1. Hg4SSeTe2 [R3m]: MACE-MPA-0 (machine-learned potential) volume 33.1 Å^3/atom
2. ZnCdS2 [R3m], (0001) plane strained biaxially by -1%: AM05 volume 21.9 Å^3/atom
3. Ga2Mn3La [P6/mmm]: PBE maximum local spin moment 3.100 μ_B
4. Ru3ThSi2 [P6/mmm]: rVV10 (remark: doubtful: it includes the strain energy of another functional's geometry) formation energy per atom -0.63 eV atom⁻¹
5. FeY2NaO6 [R-3], uniaxial [0001] strain of +1.5%: LDA maximum local spin moment 2.495 μ_B
6. AlGa3O6 [R3]: SevenNet-l3i5 (machine-learned potential) formation energy per atom -2.11 eV atom⁻¹
7. CuO [P4_2/mnm]: PBEsol crystallographic density D_x 5.662 g/cm3, nearest-neighbor distance averaged over all atoms 1.898 Å, a-axis length 5.593 Å, c-axis length 2.983 Å, mean bond length between the Cu site and its 4 nearest neighbours 1.932 Å; vs experimental value: CuO (monoclinic, C2/c): density = 6.4 g/cm³ (298 K)
8. CuNi2Co [Cmmm]: PBEsol magnetization M 0.72 μB per atom
9. K3Rb2Cl5 [C2/m], (001) plane strained biaxially by -2%: PBEsol longest Rb–X distance (X = first-shell neighbor) 3.399 Å, ε_zz (z normal to the (001) plane) 2.318 %
10. AlIn6As7 [I-4m2], [110] axis strained by -4.5%, remaining dimensions unchanged: PBEsol nearest-neighbor distance averaged over all atoms 2.561 Å, shortest As–neighbor distance in the first coordination shell 2.457 Å, longest As–X distance (X = first-shell neighbor) 2.598 Å
11. L12 PtFe3 [Pm-3m]: PBE c12 168.5 GPa, c44 63.20 GPa, maximum local spin moment 2.720 μ_B, Poisson's ratio from the Hill-averaged bulk and shear moduli 0.420; vs experimental value: ordered moment = 2.7 μB (ordered fcc, for Fe)
12. Ti2Pt [Immm]: PBEsol formation energy per atom -0.31 eV atom⁻¹